First-principles data

Compound, Symmetry, Case, Method, VBM depth below vacuum [eV]
layered LiRhO2 (0001) surface, -, "top layer a half layer of Li, then O, from the bulk band edges", HSE, 3.7
Ag2PdF4, I4/mmm, "(301) surface, ending in 2 F (out of AgF2) over Ag (out of AgF2) and Pd, from the bulk band edges", HSE, 8.0
Ca3Al2P4 (1 1 0) surface, "C2/c, No. 15", "top layer AlP, then Ca, from the bulk band edges", HSE, 4.3
Cu2MgSnTe4, I-4, "(110) surface, ending in half a plane of Te over CuMg, from the bulk band edges", HSE, 5.7
2H delafossite copper aluminum oxide (10-10) surface, -, "top layer CuO2, then 2 Al, from the bulk band edges", HSE, 6.0
cesium yttrium pyrophosphate (CsYP2O7), "P21/c, No. 14", "(1 1 0) surface, top layer O, then CsO and Cs, from the bulk band edges", HSE, 7.5
LaCuNb2O7Br (0 0 1) surface, "P4/mmm, No. 123", "top layer a half layer of CuBr, then O, from the bulk band edges", r²SCAN, 6.8
YCrO4F (1 1 0) surface, "C2/m, No. 12", "top layer F, then O, from the bulk band edges", r²SCAN, 9.1
SbAsSe3, P21/m, "(012) surface, ending in half a plane of Se over As, from the bulk band edges", r2SCAN+rVV10, 5.5
InAlSb2 (0 0 1) surface, "P-4m2, No. 115", "top layer a half layer of In, then Sb, from the bulk band edges", HSE, 4.7
SrZnNiF6 (10-11) surface, "P-31c, No. 163", "top layer F, then F and Ni, from the bulk band edges", r2SCAN+U, 7.6
rhombohedral antimony triiodide (10-11) surface, -, "top layer I, then I and Sb, from the bulk band edges", r2SCAN+rVV10, 6.2
BaLa2PdO5 (1 1 0) surface, "P4/mbm, No. 127", "top layer a half layer of Ba2O2, then La, from the bulk band edges", HSE, 4.3
magnesium hydroxyfluoride (Mg(OH)F), "Pnma, No. 62", "(1 0 1) surface, top layer H, then F, from the bulk band edges", r²SCAN, 6.9
MgMnSi2O6 (0 1 0) surface, "C2/c, No. 15", "top layer MgO2, then MnO2, from the bulk band edges", r2SCAN+U, 6.4
MgCr3O9, Cc, "(11-2) surface, ending in half a plane of O over MgO and CrO, from the bulk band edges", r2SCAN+U, 6.3